Simulation summary

1. RbCs₃S₂ (P4̄m2): r2SCAN total (electronic + ionic) dielectric constant 6.7
2. RbClF₆ (R3̄m): PBEsol (remark: doubtful: two programs disagree under PBEsol) total (electronic + ionic) dielectric constant 10.0